Computed values

Crystal; Case; Functional; Remark; Energy of the heaped or upright form less the flat-lying form [eV]
Au_3 cluster on α-cristobalite SiO₂(101) (2.4 OSiMe3/nm², 2.4 OH/nm²); unreacted with the surface; DFT (PBEsol); "the same calculation in r2SCAN+rVV10 missed its lab check; may include a change of the surface itself; an atom lies within the surface; the two forms lie at unlike depths, so it's no preference of shape; the flat form isn't level"; -0.12
In_5 cluster on 1L-MoTe₂; unreacted with the surface; DFT (PBEsol); "the same calculation in r2SCAN+rVV10 missed its lab check; the program warned about an electronic state"; -0.02
a 4-atom Sn cluster on Si(111), with one CH3 on each top Si atom; unreacted with the surface; HSE06+D3(BJ)//r²SCAN+rVV10; the same calculation in r2SCAN+rVV10 missed its lab check; 0.29
Co_5 supported on β-Si₃N₄ (101̄0) with 4.5 NH₂ per nm² and 4.5 NH per nm²; unreacted with the surface; DFT (PBEsol); "the same calculation in r2SCAN+rVV10 missed its lab check; may include a change of the surface itself; rests on an intact structure that is metastable against reacting with the surface; the flat form isn't level"; -1.40